| compound | symmetry | case | functional | remark | result | experiment |
|---|---|---|---|---|---|---|
| monoclinic SnSi₅Ge₆ | Pm | - | PET-OMat-S (machine-learned potential) | - | lowest optical phonon at the zone centre (negative if imaginary) 46.41 cm⁻¹ | - |
| rhombohedral NiPtF₆ | R3̄ | - | PBE+U | - | magnetic moment 0.25 μB/atom | saturation moment per atom = 0.136 μB (LiSbF6 type, 4.2 K, magnetization vs 1/H) |
| rhombohedral Cu₂SnGeO₆ | R3 | - | DFT-r2SCAN | doubtful: it includes the strain energy of another functional's geometry | formation energy -1.24 eV/atom | - |
| Ti2S3O | Amm2 | +1.6% uniaxial strain along [010] | DFT-PBEsol | - | volume 16.4 Å³/atom | - |
| tetragonal LaLuAl₂O₆ | I4̄2m | (001) plane strained biaxially by +1.5%, remaining dimensions unchanged | AM05 | - | calculated smallest direct gap 3.862 eV | - |
| monoclinic Cd₅S₄Se | C2/m | - | DFT-PBE | doubtful | density of states within about 0.2 eV of the Fermi level 0.057 states/eV per atom | - |
| monoclinic cesium triiodogermanate (CsGeI₃) | P2₁/m | - | DFT-PBE | - | calculated band gap 2.45 eV | CsGeI3 (phase not stated): band gap = 1.6 eV (approximate value) |
| PdNiAgIn2 | P3m1 | +1.5% biaxial strain in the (0001) plane, other dimensions held | MACE-MPA-0 (machine-learned potential) | - | energy relative to the unstrained cell 5.138 meV/atom; mean in-plane stress, positive in tension 2.804 GPa | - |
| cubic diamond (carbon) | - | (001) biaxial strain, ε = +2% | PBE+D3(BJ) | without LO-TO splitting | highest zone-center phonon 1273 cm-1 | unstrained C (diamond, Fd-3m): highest zone-centre phonon = 1332 cm⁻¹ (single crystal, T2g, Raman) |
| YTeI | - | two-dimensional structure | DFT-PBEsol | - | hole mass (harmonic mean over directions) 0.506 m_e; mean in-plane Young's modulus of the sheet 29.26 N/m | - |
| CuPt-ordered InGaAs₂ | R3m | (0001) plane strained biaxially by +4.5%, remaining dimensions unchanged | DFT-PBE | - | energy relative to the unstrained cell 38.93 meV/atom; mean in-plane stress, positive in tension 4.605 GPa | - |
| orthorhombic WMo₃S₈ | Imm2 | (010) biaxial strain, ε = -2.25% | GFN1-xTB (tight binding) | doubtful: it relaxed to a cell whose proportions differ from the given one's by over 8% | calculated band gap 1.46 eV | - |
| LiInSe2 | Pna21 | -1% biaxial strain in the (010) plane | r²SCAN+rVV10 | - | volume 25.8 Å³/atom | - |
| wurtzite AlSb | P63mc | +4.5% shear strain between [1-100] and [0001] | WC | - | calculated band gap 0.85 eV | unstrained AlSb (zincblende, F-43m): band gap = 1.6 eV (0 K) |
| ZrN | P63/mmc | - | DFT (LDA) | doubtful | mean Fermi velocity 4.740 10⁵ m/s | - |
| monoclinic Sn₂S₃Se | Pm | - | PBE+D3(BJ) | - | formation energy -0.50 eV/atom | - |